Simulation summary

Q: What does r2SCAN+rVV10 give for an isolated slab of 8 cation layers cleaved from bulk α-Al2O3 (corundum, R-3c) along the (01-12) plane (3 adsorbed H2O per face per 24 Å² surface unit cell, indices based on a 4.8 × 4.8 × 13.0 Å unit cell) (remark: not checked against measurements)?
A: The interlayer relaxation between cation layers 1 and 2 relative to the bulk (numbered from the surface, averaged over both faces) is 1.6 %, the interlayer relaxation between cation layers 2 and 3 relative to the bulk (numbered from the surface, averaged over both faces) is -0.1 %, the interlayer relaxation between cation layers 3 and 4 relative to the bulk (numbered from the surface, averaged over both faces) is 0.1 % and the interlayer relaxation between cation layers 4 and 5 relative to the bulk (numbered from the surface, averaged over both faces) is 0.0 %.